Ba6MgIn5 [Cmmm] by r²SCAN => single-crystal elastic constant C44 21.9 GPa, single-crystal elastic constant C55 22.2 GPa, single-crystal elastic constant C66 7.2 GPa
GaZn3GdBaO7 [#186] by r²SCAN => single-crystal elastic constant C11 200 GPa, single-crystal elastic constant C12 107 GPa, single-crystal elastic constant C13 91.0 GPa, single-crystal elastic constant C33 172 GPa, single-crystal elastic constant C44 38.4 GPa
C17H14CuN3S [#2] by r2SCAN+rVV10 => single-crystal elastic constant C45 1.6 GPa, single-crystal elastic constant C46 -0.2 GPa, single-crystal elastic constant C56 0.9 GPa
palladium boride Pd3B [#62] by r²SCAN => single-crystal elastic constant C44 33.2 GPa, single-crystal elastic constant C55 67.7 GPa, single-crystal elastic constant C66 60.3 GPa
Ir2Al9 intermetallic [#14] by r²SCAN => single-crystal elastic constant C11 249 GPa, single-crystal elastic constant C12 77.0 GPa, single-crystal elastic constant C13 51.5 GPa, single-crystal elastic constant C22 249 GPa, single-crystal elastic constant C23 68.4 GPa, single-crystal elastic constant C33 231 GPa
O2Zn2F5 [#65] by r²SCAN => single-crystal elastic constant C11 126 GPa, single-crystal elastic constant C12 74.3 GPa, single-crystal elastic constant C13 62.2 GPa, single-crystal elastic constant C22 145 GPa, single-crystal elastic constant C23 48.1 GPa, single-crystal elastic constant C33 136 GPa
PdPtTe3 [R-3m] by r2SCAN+rVV10 => single-crystal elastic constant C11 153 GPa, single-crystal elastic constant C12 58.6 GPa, single-crystal elastic constant C13 39.1 GPa, single-crystal elastic constant C33 63.7 GPa, single-crystal elastic constant C44 35.9 GPa, single-crystal elastic constant C14 20.3 GPa
Ni2CoV3(PO4)6 [P1] by r2SCAN+U => single-crystal elastic constant C11 206 GPa, single-crystal elastic constant C12 109 GPa, single-crystal elastic constant C13 106 GPa, single-crystal elastic constant C22 223 GPa, single-crystal elastic constant C23 112 GPa, single-crystal elastic constant C33 235 GPa
Mn2Pt9Ga intermetallic [#123] by r²SCAN => single-crystal elastic constant C11 312 GPa, single-crystal elastic constant C12 188 GPa, single-crystal elastic constant C13 191 GPa, single-crystal elastic constant C33 313 GPa, single-crystal elastic constant C44 96.4 GPa, single-crystal elastic constant C66 102 GPa
Zn2Fe(PO4)2·4H2O [#14] by r2SCAN+U => single-crystal elastic constant C44 18.3 GPa, single-crystal elastic constant C55 24.5 GPa, single-crystal elastic constant C66 29.9 GPa, single-crystal elastic constant C15 -11.3 GPa, single-crystal elastic constant C25 2.5 GPa, single-crystal elastic constant C35 0.1 GPa
Sc2TaFe intermetallic [#44] by r²SCAN => single-crystal elastic constant C44 54.7 GPa, single-crystal elastic constant C55 65.1 GPa, single-crystal elastic constant C66 52.6 GPa
zirconium manganese silicide ZrMnSi2 [#71] by r²SCAN => single-crystal elastic constant C44 125 GPa, single-crystal elastic constant C55 102 GPa, single-crystal elastic constant C66 105 GPa
hafnium titanium tin carbide Hf3TiSn2C2 [#156] by r²SCAN => single-crystal elastic constant C11 258 GPa, single-crystal elastic constant C12 67.0 GPa, single-crystal elastic constant C13 98.5 GPa, single-crystal elastic constant C33 265 GPa, single-crystal elastic constant C44 101 GPa, single-crystal elastic constant C14 2.9 GPa
VCsP2S7 [#5] by r²SCAN => single-crystal elastic constant C46 -0.7 GPa
Y3CoSn3 intermetallic [#12] by r²SCAN => single-crystal elastic constant C44 63.2 GPa, single-crystal elastic constant C55 31.2 GPa, single-crystal elastic constant C66 42.0 GPa, single-crystal elastic constant C15 -6.2 GPa, single-crystal elastic constant C25 3.2 GPa, single-crystal elastic constant C35 1.2 GPa
Sr3Cu2Au4 [C2/m] by r²SCAN => single-crystal elastic constant C44 23.1 GPa, single-crystal elastic constant C55 23.4 GPa, single-crystal elastic constant C66 23.4 GPa, single-crystal elastic constant C15 -11.6 GPa, single-crystal elastic constant C25 -14.9 GPa, single-crystal elastic constant C35 -11.6 GPa